{"formula": "Sr₃TeO₆", "sg": "R-3", "xc": "r2SCAN + spin-orbit coupling", "valence spin splitting [meV]": 0.00, "valence spin splitting coefficient α [eV Å]": 0.00, "conduction spin splitting [meV]": 0.00, "conduction spin splitting coefficient α [eV Å]": 0.00}
{"formula": "Rb2YNpSe4", "sg": "P2/m", "xc": "r2SCAN+rVV10", "energy of formation [eV/atom]": -1.92}
{"formula": "CoO₂", "sg": "C2/m", "xc": "r2SCAN+U+rVV10", "energy of formation [eV/atom]": -0.81}
{"formula": "K₂ZnCoF₆", "sg": "Fm-3m", "xc": "r2SCAN+U shifted to the HSE06 gap", "refractive index at long wavelengths": 1.49, "electronic permittivity": 2.23, "refractive index at 589 nm": 1.50, "Abbe number": 82, "onset of direct absorption at 1 per μm [eV]": 6.67, "computed onset above band gap [eV]": 1.54}
{"formula": "Ag₂CuSb", "sg": "P4/mmm", "xc": "DFT-r2SCAN", "mean interband ε2 from 800 to 2500 nm": 10}
{"formula": "ZnIn₂", "sg": "Fm-3m", "xc": "DFT-r2SCAN", "absorption of a small sphere in water (400 to 700 nm) [μm²/μm³]": 8.4, "absorption of a small sphere in water (700 to 1350 nm) [μm²/μm³]": 1.9}
{"formula": "C₁₄H₂₀Cl₂N₄O₄", "sg": "P-1", "xc": "r2SCAN+rVV10", "bulk over shear modulus": 2.91, "longitudinal sound speed [km/s]": 3.59, "transverse sound speed [km/s]": 1.74, "mean sound speed [km/s]": 1.96, "Debye temperature [K]": 275, "minimum lattice thermal conductivity [W/(m K)]": 0.88}
{"formula": "Sr₂MnV₂O₈(OH)", "sg": "P2₁", "xc": "r2SCAN+U", "energy above hull [meV/atom]": 0.0, "density [g/cm³]": 4.19}
{"formula": "CaAgGa₂", "sg": "Pnma", "xc": "DFT-r2SCAN", "colour CIELAB (L*)": 80, "colour CIELAB (a*)": -3, "colour CIELAB (b*)": -3, "colour CIELAB (C*)": 4}
{"formula": "Ba₃NBr₃", "sg": "C2/m", "xc": "r2SCAN + spin-orbit coupling", "valence spin splitting [meV]": 0.00, "valence spin splitting coefficient α [eV Å]": 0.00, "conduction spin splitting [meV]": 0.00, "conduction spin splitting coefficient α [eV Å]": 0.00}
{"formula": "(CH₃NH₃)₂AgRuCl₆", "sg": "P-1", "xc": "r2SCAN+rVV10", "electron density of states mass [m_e]": 19, "effective density of conduction states at 300 K [per cm³]": 2.1e+21, "distance to the next conduction band of its spin [eV]": 1.28, "hole mass [m_e]": 8.0, "hole density of states mass [m_e]": 4.9, "effective density of valence states at 300 K [per cm³]": 2.7e+20}
{"formula": "Co₂HfSi", "sg": "Cmcm", "xc": "DFT-r2SCAN", "energy above hull [meV/atom]": 50, "cohesive energy [eV/atom]": 5.71, "density [g/cm³]": 10, "formation energy with spin-orbit coupling [eV/atom]": -0.592}